Q: What does r2SCAN give for interstitial N in a stack of monoclinic HfO2(010) between Mo(110) electrodes with 5.6 more O per nm² (in m-HfO2, 10.3 Å from the electrode surface plane at interface 2, areal density 9.4×10¹³ cm⁻²) (remark: one site in one model)?
A: The charge state at the electrode's Fermi level is -1 e, the number of Bader electrons that the electrode gains from the defect is -0.37, the Bader charge of the N atom is -0.94 e and the length of the N atom's shortest bond, to O is 1.510 Å.

Q: What does HSE06 give for Si-for-Al substitution in the Mo(110)/a-Al2O3/Mo(110) stack (excess O: 6.2 nm⁻²) (in amorphous Al2O3, 9.3 Å from the outermost electrode layer at interface 2, site with 4 O nearest neighbours, areal density 8.9×10¹³ cm⁻²) (remark: one site in one model)?
A: The charge state at the electrode's Fermi level is 1 e, the number of Bader electrons that the electrode gains from the defect is 0.47, the length of the Si atom's shortest bond, to O is 1.600 Å and the Bader charge of the Si atom is 3.30 e.

Task: estimate the HSE06 result for interstitial F in a stack of amorphous Al2O3 between Ru(0001) electrodes (8.2 Å from the electrode's outer plane at interface 1, in the amorphous Al2O3, 10.5×10¹³ per cm²) (remark: one site in one model; run without spin).
Answer: charge state at the electrode's Fermi level -1 e, number of Bader electrons that the electrode gains from the defect -0.29, length of the F atom's shortest bond, to Al 1.790 Å and Bader charge of the F atom -0.93 e

Task: estimate the r2SCAN result for Ti on Hf's site in a stack of amorphous HfO2 and amorphous SiO2 between TiN(001) electrodes with 1.7 more O per nm² (11.4 Å from the electrode's outer plane at interface 1 (with the amorphous HfO2) and 0.8 Å from the boundary between the oxides, in the amorphous HfO2, at a site bonded to 6 O, 8.6×10¹³ per cm²) (remark: one site in one model; the charge is unsure).
Answer: charge state at the electrode's Fermi level -1 e

Q: What does r2SCAN give for Ti on Hf's site in a stack of monoclinic HfO2(001) between Ti3AlC(001) electrodes (in m-HfO2, 8.4 Å from the outermost atomic plane of the electrode at interface 2, coordinated by 7 O, 7.5×10¹³ cm⁻²) (remark: one site in one model)?
A: The charge state at the electrode's Fermi level is -1 e, the number of Bader electrons that the electrode gains from the defect is -0.15, the Bader charge of the Ti atom is 2.05 e and the length of the Ti atom's shortest bond, to O is 2.010 Å.